Simulation summary

| Formula | Space group | Method | Lattice parameter a [Å] | c lattice constant [Å] | Calculated density [g/cm³] | Average nearest-neighbor distance ⟨dNN⟩ [Å] | Shortest center-to-vertex distance in the Zr coordination polyhedron [Å] | Longest Zr–neighbour distance in the first coordination sphere [Å] |
|---|---|---|---|---|---|---|---|---|
| NbZrSi2O8 | I-4m2 | DFT-PBEsol | 6.597 | 5.918 | 4.750 | 1.713 | 2.138 | 2.236 |